compound & system & method & remark & result \\
\hline
the gas-phase ligand exchange NbCp(CO)4 + AlH3 → NbH(CO)4 + AlH2Cp & - & ωB97M-V//ωB97X-D3(BJ) & not checked against measurements & enthalpy change of the reaction at 298 K 234.3 kJ/mol; Gibbs free energy of reaction at 100 °C and 1 bar 215.8 kJ/mol; Gibbs free energy of reaction at 200 °C and 1 bar 210.4 kJ/mol; Gibbs free energy of reaction at 300 °C and 1 bar 204.9 kJ/mol; Gibbs free energy of reaction at 400 °C and 1 bar 199.4 kJ/mol \\
the gas-phase ligand exchange WCl5 + GeH4 → WHCl4 + GeH3Cl & - & CCSD(T)//ωB97X-D3(BJ) & not checked against measurements; strong spin-orbit coupling is left out & enthalpy change of the reaction at 298 K 20.5 kJ/mol \\
Al(C$_2$H$_5$)$_2$I + HI → Al(C$_2$H$_5$)I$_2$ + C$_2$H$_6$ (gas-phase protonolysis) & - & r2SCAN-D4//ωB97X-D3(BJ) & - & enthalpy change of the reaction at 298 K -156.3 kJ/mol \\
gas-phase abstraction Rh(C2H4)2(acac) + O → Rh(CH3C(O)CHC(CH2)O)(C2H4)2 + OH & acac: acetylacetonate & PBE0-D3(BJ)//ωB97X-D3(BJ) & the same calculation in ωB97M-V missed its lab check on transition metals' reaction enthalpies & enthalpy change of the reaction at 298 K -43.2 kJ/mol \\
gas-phase reaction between WO$_2$Cl$_2$ and GeH$_4$ yielding the addition product W(GeH$_3$O)(OH)Cl$_2$ & - & ωB97M-V//ωB97X-D3(BJ) & not checked against measurements; strong spin-orbit coupling is left out & enthalpy change of the reaction at 298 K 54.0 kJ/mol; Gibbs free energy of reaction at 100 °C and 1 bar 94.3 kJ/mol; Gibbs free energy of reaction at 200 °C and 1 bar 106.4 kJ/mol; Gibbs free energy of reaction at 300 °C and 1 bar 118.4 kJ/mol; Gibbs free energy of reaction at 400 °C and 1 bar 130.4 kJ/mol \\
exchange reaction TiHBr$_3$(g) + SiH$_4$(g) → TiH$_2$Br$_2$(g) + SiH$_3$Br(g) & - & ωB97M-V//ωB97X-D3(BJ) & not checked against measurements & enthalpy change of the reaction at 298 K 104.4 kJ/mol; Gibbs free energy of reaction at 100 °C and 1 bar 95.2 kJ/mol; Gibbs free energy of reaction at 200 °C and 1 bar 92.1 kJ/mol; Gibbs free energy of reaction at 300 °C and 1 bar 88.8 kJ/mol; Gibbs free energy of reaction at 400 °C and 1 bar 85.3 kJ/mol \\
the gas-phase oxidative addition RhCl(CO)2 + H2S → RhH(SH)Cl(CO)2 & - & CCSD(T)//ωB97X-D3(BJ) & the same calculation in ωB97M-V missed its lab check on transition metals' reaction enthalpies & enthalpy change of the reaction at 298 K -41.4 kJ/mol \\
the gas-phase oxidative addition Cu(acac) + SiH4 → CuH(SiH3)(acac) & acac: acetylacetonate & r2SCAN-D4//ωB97X-D3(BJ) & the same calculation in ωB97M-V missed its lab check on transition metals' reaction enthalpies; a species has a lower, rearranged form; a species is a high-lying triplet, not what would really form & enthalpy change of the reaction at 298 K 130.5 kJ/mol \\
abstraction NiCl$_2$(g) + GeH$_3$(g) → NiCl(g) + GeH$_3$Cl(g) & - & CCSD(T)//ωB97X-D3(BJ) & the same calculation in ωB97M-V missed its lab check on transition metals' reaction enthalpies & enthalpy change of the reaction at 298 K -45.4 kJ/mol \\
gas-phase OA reaction Rh(hfac)(CO)$_2$ + H$_2$O ⟶ RhH(hfac)(OH)(CO)$_2$ & hfac: hexafluoroacetylacetonate & r2SCAN-D4//ωB97X-D3(BJ) & the same calculation in ωB97M-V missed its lab check on transition metals' reaction enthalpies & enthalpy change of the reaction at 298 K 83.1 kJ/mol \\
gas-phase abstraction Rh(Me-amd)(CO)$_2$ + F → Rh(CH$_3$NC(CH$_2$)NCH$_3$)(CO)$_2$ + HF & Me-amd: N,N'-dimethylacetamidinate & PW6B95-D3(BJ)//ωB97X-D3(BJ) & the same calculation in ωB97M-V missed its lab check on transition metals' reaction enthalpies & enthalpy change of the reaction at 298 K -162.0 kJ/mol \\
exchange reaction GaHF$_2$(g) + SiH$_4$(g) → GaH$_2$F(g) + SiH$_3$F(g) & - & CCSD(T)//ωB97X-D3(BJ) & not checked against measurements & enthalpy change of the reaction at 298 K -36.1 kJ/mol \\
exchange reaction WHCl$_5$(g) + BH$_3$(g) → WH$_2$Cl$_4$(g) + BH$_2$Cl(g) & - & PW6B95-D3(BJ)//ωB97X-D3(BJ) & not checked against measurements & enthalpy change of the reaction at 298 K -63.6 kJ/mol \\
gas-phase abstraction Ru(C6H6)(chd) + Br → Ru(cyclo[CH2CHCHCHCHCH])(C6H6) + HBr & chd: 1,3-cyclohexadiene & ωB97M-V//ωB97X-D3(BJ) & this method missed its lab check on transition metals' reaction enthalpies & enthalpy change of the reaction at 298 K -5.2 kJ/mol; Gibbs free energy of reaction at 100 °C and 1 bar -16.5 kJ/mol; Gibbs free energy of reaction at 200 °C and 1 bar -19.7 kJ/mol; Gibbs free energy of reaction at 300 °C and 1 bar -23.0 kJ/mol; Gibbs free energy of reaction at 400 °C and 1 bar -26.4 kJ/mol \\
gas-phase protolysis TaH3Cp2 + CH3CH2OH → TaH3(CH3CH2O)Cp + CpH & - & PBE0-D3(BJ)//ωB97X-D3(BJ) & the same calculation in ωB97M-V missed its lab check on transition metals' reaction enthalpies & enthalpy change of the reaction at 298 K 81.1 kJ/mol \\
exchange reaction SiH$_2$ClCH$_2$CH$_3$(g) + Zn(C$_2$H$_5$)$_2$(g) → SiH$_2$(CH$_2$CH$_3$)$_2$(g) + Zn(C$_2$H$_5$)Cl(g) & - & ωB97M-V//ωB97X-D3(BJ) & not checked against measurements & enthalpy change of the reaction at 298 K -68.1 kJ/mol; Gibbs free energy of reaction at 100 °C and 1 bar -61.7 kJ/mol; Gibbs free energy of reaction at 200 °C and 1 bar -60.2 kJ/mol; Gibbs free energy of reaction at 300 °C and 1 bar -58.7 kJ/mol; Gibbs free energy of reaction at 400 °C and 1 bar -57.2 kJ/mol \\
Ir(Me-amd)(CO)$_2$ + NH$_2$ → Ir(CH$_3$NC(CH$_2$)NCH$_3$)(CO)$_2$ + NH$_3$ in the gas phase & Me-amd: N,N'-dimethylacetamidinate & PW6B95-D3(BJ)//ωB97X-D3(BJ) & the same calculation in ωB97M-V missed its lab check on transition metals' reaction enthalpies & enthalpy change of the reaction at 298 K -50.5 kJ/mol \\
gas-phase abstraction Ir(acac)(cod) + CH3 → Ir(cyclo[CH2CH2CHCHCH2CHCHCH])(acac) + CH4 & acac: acetylacetonate, cod: 1,5-cyclooctadiene & ωB97M-V//ωB97X-D3(BJ) & this method missed its lab check on transition metals' reaction enthalpies & enthalpy change of the reaction at 298 K -57.0 kJ/mol; Gibbs free energy of reaction at 100 °C and 1 bar -59.4 kJ/mol; Gibbs free energy of reaction at 200 °C and 1 bar -60.0 kJ/mol; Gibbs free energy of reaction at 300 °C and 1 bar -60.5 kJ/mol; Gibbs free energy of reaction at 400 °C and 1 bar -61.0 kJ/mol \\
the gas-phase protolysis Ta(CH3)3ClF + HF → Ta(CH3)3F2 + HCl & - & PW6B95-D3(BJ)//ωB97X-D3(BJ) & the same calculation in ωB97M-V missed its lab check on transition metals' reaction enthalpies & enthalpy change of the reaction at 298 K -32.3 kJ/mol \\
gas-phase OA reaction Ir(hfac)(CO) + CH$_3$CH$_2$I ⟶ Ir(C$_2$H$_5$)(hfac)I(CO) & hfac: hexafluoroacetylacetonate & r2SCAN-D4//ωB97X-D3(BJ) & the same calculation in ωB97M-V missed its lab check on transition metals' reaction enthalpies & enthalpy change of the reaction at 298 K -248.2 kJ/mol \\
the gas-phase protolysis SiHI(CH3)2 + HI → SiHI2CH3 + CH4 & - & r2SCAN-D4//ωB97X-D3(BJ) & - & enthalpy change of the reaction at 298 K -78.5 kJ/mol \\
InCl$_3$ + H$_2$O$_2$ → In(OOH)Cl$_2$ + HCl (gas-phase protonolysis) & - & ωB97M-V//ωB97X-D3(BJ) & - & enthalpy change of the reaction at 298 K 79.8 kJ/mol; Gibbs free energy of reaction at 100 °C and 1 bar 80.6 kJ/mol; Gibbs free energy of reaction at 200 °C and 1 bar 80.8 kJ/mol; Gibbs free energy of reaction at 300 °C and 1 bar 80.9 kJ/mol; Gibbs free energy of reaction at 400 °C and 1 bar 80.9 kJ/mol \\
HfF$_4$ + HBr → HfBrF$_3$ + HF (gas-phase protonolysis) & - & CCSD(T)//ωB97X-D3(BJ) & the same calculation in ωB97M-V missed its lab check on transition metals' reaction enthalpies & enthalpy change of the reaction at 298 K 21.5 kJ/mol \\
gas-phase protolytic ligand exchange between Al(CH$_3$)$_2$Cl and CH$_3$C(O)OH forming Al(CH$_3$C(O)O)(CH$_3$)$_2$ and HCl & - & r2SCAN-D4//ωB97X-D3(BJ) & - & enthalpy change of the reaction at 298 K -48.9 kJ/mol \\
SiH$_2$I$_2$ + H$_2$O$_2$ → SiH$_2$IOOH + HI (gas-phase protonolysis) & - & r2SCAN-D4//ωB97X-D3(BJ) & - & enthalpy change of the reaction at 298 K -14.9 kJ/mol \\
the gas-phase reaction CH3CH2N(CH3)CH3 → N(CH3)2 + C2H5 & - & r2SCAN-D4//PBE0-D3(BJ) & - & reaction enthalpy Δ$_r$H at T = 298 K 283.8 kJ/mol \\
gas-phase formation of Mo(SiCl$_3$)Cl$_3$ and SiCl$_4$ from MoCl$_4$ and Si$_2$Cl$_6$ by silylation & - & CCSD(T)//ωB97X-D3(BJ) & not checked against measurements & enthalpy change of the reaction at 298 K -25.0 kJ/mol \\
the gas-phase addition OsO4 + BCl3 → OsO3(BCl2O)Cl & - & ωB97M-V//ωB97X-D3(BJ) & not checked against measurements & enthalpy change of the reaction at 298 K 27.1 kJ/mol; Gibbs free energy of reaction at 100 °C and 1 bar 80.3 kJ/mol; Gibbs free energy of reaction at 200 °C and 1 bar 95.6 kJ/mol; Gibbs free energy of reaction at 300 °C and 1 bar 110.9 kJ/mol; Gibbs free energy of reaction at 400 °C and 1 bar 126.1 kJ/mol \\
gas-phase formation of SiCl$_3$SiF$_3$ and SiCl$_3$F from SiF$_4$ and Si$_2$Cl$_6$ by silylation & - & CCSD(T)//ωB97X-D3(BJ) & not checked against measurements & enthalpy change of the reaction at 298 K 26.7 kJ/mol \\
gas-phase abstraction SiH(N(CH3)2)3 + F → Si(N(CH3)2)3 + HF & - & PW6B95-D3(BJ)//ωB97X-D3(BJ) & - & enthalpy change of the reaction at 298 K -171.6 kJ/mol \\
exchange reaction RuOF$_4$(g) + SiH(CH$_3$)$_3$(g) → RuH(O)F$_3$(g) + SiF(CH$_3$)$_3$(g) & - & ωB97M-V//ωB97X-D3(BJ) & not checked against measurements; a species has a lower, rearranged form & enthalpy change of the reaction at 298 K -197.3 kJ/mol; Gibbs free energy of reaction at 100 °C and 1 bar -203.4 kJ/mol; Gibbs free energy of reaction at 200 °C and 1 bar -205.1 kJ/mol; Gibbs free energy of reaction at 300 °C and 1 bar -206.8 kJ/mol; Gibbs free energy of reaction at 400 °C and 1 bar -208.4 kJ/mol \\
Ta(OH)$_3$F$_2$ + H$_2$O → Ta(OH)$_4$F + HF (gas-phase protonolysis) & - & r2SCAN-D4//ωB97X-D3(BJ) & the same calculation in ωB97M-V missed its lab check on transition metals' reaction enthalpies & enthalpy change of the reaction at 298 K 41.1 kJ/mol \\